DFT results

Task: estimate the r2SCAN meta-GGA result for LaZrGa2Pb2 [Amm2].
Answer: density of states within about 0.2 eV of the Fermi level 0.578 states/eV per atom

Q: What does revPBE give for hexagonal MnTe [P63/mmc, No. 194] (remark: doubtful)?
A: The density of states within about 0.2 eV of the Fermi level is 0.278 states/eV per atom.

Task: estimate the RPBE result for trigonal VHfCs2Br6 [P-3m1, No. 164].
Answer: density of states within about 0.2 eV of the Fermi level 0.788 states/eV per atom, spin polarisation near the Fermi level -23.26 % and largest spin moment on one atom 2.736 μB

Q: What does rev-vdW-DF2 give for shandite-type Sn2Ni3S2 [R-3m, No. 166] ((10-10) in-plane biaxial strain of +0.5%)?
A: The density of states within about 0.2 eV of the Fermi level is 0.507 states/eV per atom.

Task: estimate the AM05 result for rhombohedral Pd4Pt [R-3m, No. 166].
Answer: density of states within about 0.2 eV of the Fermi level 1.999 states/eV per atom

Q: What does r2SCAN meta-GGA give for hexagonal SnPd6GeSi [P-6, No. 174]?
A: The density of states within about 0.2 eV of the Fermi level is 0.207 states/eV per atom.

Q: What does r2SCAN meta-GGA give for monoclinic BiCo2CuO4 [C2/m, No. 12] (under an applied pressure of 20 GPa) (remark: doubtful)?
A: The density of states within about 0.2 eV of the Fermi level is 0.219 states/eV per atom.

Q: What does r2SCAN+rVV10 give for monoclinic GaInNAs [Pm, No. 6] (under uniaxial strain of +1% in the [010] direction, other dimensions fixed)?
A: The density of states within about 0.2 eV of the Fermi level is 0.084 states/eV per atom.

Q: What does DFT-LDA give for a 2D form of NbS2 (+1.5% in-plane uniaxial strain perpendicular to the shortest lattice vector)?
A: The density of states within about 0.2 eV of the Fermi level is 0.884 states/eV per atom.

Task: estimate the DFT (PBEsol) result for rhombohedral Nb3TaC3 [R3m, No. 160].
Answer: density of states within about 0.2 eV of the Fermi level 0.361 states/eV per atom

Q: What does DFT-LDA give for trigonal Mo3WTaN5 [P3m1, No. 156]?
A: The density of states within about 0.2 eV of the Fermi level is 0.425 states/eV per atom.

Task: estimate the DFT (PBEsol) result for tetragonal W3Ta3N4 [P4mm, No. 99] (uniaxially strained by +0.75% along [001]).
Answer: density of states within about 0.2 eV of the Fermi level 0.279 states/eV per atom, energy relative to the unstrained cell 0.821 meV/atom and uniaxial stress, positive in tension 3.558 GPa

Task: estimate the DFT (PBEsol) result for Ga2SbP2As [Imm2] (on the lattice of Ga2AlP2As).
Answer: density of states within about 0.2 eV of the Fermi level 0.408 states/eV per atom

Q: What does DFT (PBE) give for tetragonal Sn3C2Ge [I-4m2, No. 119] (uniaxially strained by -2% along [110])?
A: The density of states within about 0.2 eV of the Fermi level is 0.133 states/eV per atom, the energy relative to the unstrained cell is 2.448 meV/atom and the uniaxial stress, positive in tension is -1.739 GPa.

Task: estimate the TPSS result for La2CoNi [R3m] (at 2 GPa).
Answer: density of states within about 0.2 eV of the Fermi level 1.173 states/eV per atom

Q: What does DFT (PBEsol) give for InTe [Fm-3m]?
A: The density of states within about 0.2 eV of the Fermi level is 0.451 states/eV per atom and the mean Fermi velocity is 10.31 10⁵ m/s.